First-principles data

formula & space group & case & method & remark & result \\
\hline
gaseous TiCl(OEt) & - & name: chloro(ethoxo)titanium & binary-encounter-Bethe (BEB) theory on G0W0 levels//ωB97X-D3(BJ) & not checked against measurements & peak total electron-impact ionization cross section 15.3 Å²; electron energy at the peak of the ionization cross section 75 eV \\
SiO2/Si3N4 interface & - & Si atom (bonded to 2 O at 1.62 to 1.63 Å, 1 N at 1.72 Å and 1 Si at 2.43 Å; 1.2 Å from the defect's centre; 0.2 Å into the amorphous Si3N4 from the interface) at an O vacancy (charge 0; 0.3 Å into the amorphous Si3N4 from the interface) in a stack & r²SCAN ΔSCF on HSE06 geometries & atoms' shifts narrowly missed their lab check; one small model of the interface; the frozen core made Si's shifts 12% too large in test molecules & core-level Si 2p binding-energy shift (relative to the same atom without the defect) -0.79 eV \\
In-Zn-O in the amorphous phase (In:Zn at. ratio 2:1) & - & O atom (neighbours Zn at 2.01 Å (which has 4 O), In at 2.11 Å (5 O), In at 2.20 Å (5 O), In at 2.32 Å (4 O); 3.29 Å from the defect) at an O vacancy (charge 0; the missing O was bonded to 3 In; nearest metals In at 1.4 Å, In at 2.1 Å, In at 2.4 Å, In at 3.3 Å and In at 3.3 Å), convolved with a 1 eV broadening function, energies calibrated on the observed peak of ZnO & r²SCAN with a full core hole & such values missed their lab check; a learned potential made the glass & onset of the O K-edge absorption (where the cross-section reaches 0.25 Mb) 531.59 eV; centroid of the O K-edge absorption (over 528 to 548 eV) 538.06 eV; peak energy of the O K-edge absorption (1st of 2 peaks) 533.0 eV; peak energy of the O K-edge absorption (2nd of 2 peaks) 535.2 eV \\
the reaction H2* → 2 H* on Ir(111) precovered with 7.8 CO per nm² & - & 1.03 nm² cell & optB88-vdW//rev-vdW-DF2 & the same calculation in rev-vdW-DF2 missed its lab check on clean surfaces' barriers; DFT didn't follow the whole path; the clean surface's value is doubtful & energy of the transition state less that on the clean surface, both relative to the gas 0.12 eV \\
BN & F-43m, cubic & S substitutional on N adjacent to a C substitutional on B (S_N–C_B), lowest-energy configuration for each charge state & DD-r²SCAN & not checked against measurements & relaxation volume (charge +1, Fermi level at the valence band top) 9.4 Å³; relaxation volume (charge +1, Fermi level at the conduction band bottom) 10.0 Å³; slope of the formation energy with tensile biaxial strain in the (001) plane (charge +1, Fermi level at the valence band top) -379 meV/%; slope of the formation energy with tensile strain under uniaxial stress along [110] (charge +1, Fermi level at the valence band top, minimum over orientations) -234 meV/%; slope of the formation energy with tensile strain under uniaxial stress along [110] (charge +1, Fermi level at the valence band top, maximum over orientations) -148 meV/% \\
the reaction 7/2 [Al(N(CH3)2)3]2(g) + ZrI4(g) → ZrAl3(s) + 4 Al(N(CH3)2)2I(g) + 13 CH3NCH2(g) + 13/2 H2(g) & - & - & RPBE//rev-vdW-DF2 & this method missed its lab check, putting depositions too far uphill & electronic reaction energy 17.27 eV; reaction free energy with each gas at 1 bar (200 °C) 0.08 eV; reaction free energy with each gas at 1 bar (300 °C) -2.98 eV; reaction free energy with each gas at 1 bar (400 °C) -6.04 eV \\
reaction Ru(hfac)2(CO)2(g) + 4 N2H4(g) → Ru(s) + 6 HCN(g) + 6 CO(g) + N2(g) + 12 HF(g) & - & hfac: hexafluoroacetylacetonate & ωB97M(2) with measured sublimation enthalpies & the same calculation in ωB97M-V missed its lab check & reaction enthalpy at 298 K 1.04 eV \\
cleavage of SiH3Cl* into SiH3* and Cl* on CsCl-structured RuSi(110) with Ru/Si termination and 12.3 preadsorbed F per nm² & - & supercell area of 0.97 nm² & harmonic transition-state theory on RPBE//rev-vdW-DF2 & the surface itself rearranges; the layer rearranges into a lower form than its reference; the layer has a lower arrangement that the search missed; the barrier may be far too high, as the path may not begin at the reactant's lowest pose; counts from the reactant's rearranged layer; the top may be too high, as its layer is in a higher form than the reactant's; may include a further rebuilding of the surface; only an estimate, as no saddle converged & log10 of the backward rate constant in s⁻¹ (300 °C, per site at unit coverages) 1.9 \\
amorphous In-Zn oxide (In:Zn = 1:2) & - & Zn atom (bonded to 5 O; to 4 O without the defect; 2.31 Å from the defect) at an O vacancy (charge +2; the missing O was bonded to 1 In and 3 Zn; nearest metals Zn at 1.9 Å, Zn at 2.3 Å, In at 2.3 Å, Zn at 2.6 Å and Zn at 2.9 Å) & HSE06 on r²SCAN geometries & such values missed their lab check; a learned potential made the glass & quadrupole coupling C_Q of ⁶⁷Zn -26.2 MHz \\
AlAs (F-43m) with Cd on 3.12% of the Al sites (6.8×10²⁰ cm⁻³) & - & periodic array of neutral dopants, at the undoped r2SCAN lattice, no spin-orbit coupling & HSE06 on r²SCAN geometries & this method missed its lab check & calculated change in the band gap on doping (between the host-like band edges) -0.105 eV \\
zinc-blende CdS & - & Ir substitutional on Cd (Ir_Cd), optimal growth conditions for doping, Ir at 0 eV and Cd at -0.73 eV on a chemical-potential scale where the pure elements are 0 & r²SCAN with HSE06 band edges & not checked against measurements & formation energy with Fermi level at valence band top (charge +2) 0.93 eV; formation energy with Fermi level at valence band top (charge +1) 1.55 eV; formation energy with Fermi level at valence band top (charge 0) 2.67 eV; formation energy with Fermi level at valence band top (charge -1) 5.07 eV; formation energy with Fermi level in mid gap 2.60 eV \\
attack of HF(aq) that breaks the Si–N bond of Si(NH2)3-NH2 (a cluster representing silicon nitride) & - & 6 extra explicit H2O, [etchant] = 1 M, associative pathway & PBE0-D3(BJ)/SMD//B3LYP-D4 & this method missed its lab check & Gibbs energy of the reactant complex relative to the separated reactants (25 °C) -16.9 kJ/mol; Gibbs energy of the first transition state relative to the separated reactants (Si-F forms, 25 °C) 11.4 kJ/mol; Gibbs energy of the intermediate relative to the separated reactants (adduct, 25 °C) -47.1 kJ/mol; Gibbs energy of the second transition state relative to the separated reactants (Si-N breaks, 25 °C) -22.3 kJ/mol; Gibbs energy of the product complex relative to the separated reactants (25 °C) -95.0 kJ/mol \\